Simulation summary

A surface Si atom (bonded to 3 O, and to O of the adsorbate; 1.4 Å below the adsorbate-free surface's top heavy atom) beside the adsorbed product of the step OH* + CF3COOH → O2CCF3* + H2O on α-cristobalite SiO2(101) with 4.9 single silanols per nm² (coverage 0.61 per nm²) was studied in r2SCAN ΔSCF on r2SCAN+rVV10 geometries (remark: its lab check passed, but had no case like this; the product may have lower forms), where its Si 2p3/2 BE (vs. E_vac of the adsorbate-free surface, one-point calibration to experiment) equals 109.06 eV, its Si 2p3/2 relative binding energy (substrate line set to zero) equals 0.41 eV, its initial-state contribution to the substrate-referenced silicon 2p3/2 binding-energy shift equals 0.41 eV and its core-hole screening contribution to the Si 2p3/2 BE shift relative to the substrate signal equals 0.00 eV.

Within HSE06 ΔSCF on r2SCAN+rVV10 geometries, a surface Si atom (bonded to 2 Si, and to O and Mo of the adsorbate; 0.1 Å above the adsorbate-free surface's top heavy atom) beside reacted MoO2Cl2 (split into Cl2HMoO (with H from the slab, on Si) and O (on Si)) on silicon (100) surface in the 2×1 reconstruction with one hydrogen atom bonded to each dimer atom (surface coverage 0.85 nm⁻²) (remark: its lab check passed, but had no case like this; other products may be lower) is found to have a Si 2p3/2 BE (vs. E_vac of the adsorbate-free surface, one-point calibration to experiment) of 105.12 eV and a Si 2p3/2 relative binding energy (substrate line set to zero) of 1.21 eV.